According to HSE06+D3(BJ)//r²SCAN+rVV10, a 6-atom Zn cluster on bare Si(100), with buckled dimers (p(2×2)) (unreacted with the surface) (remark: the same calculation in r2SCAN+rVV10 missed its lab check) has a heaped or upright minus flat-lying energy difference of 1.05 eV.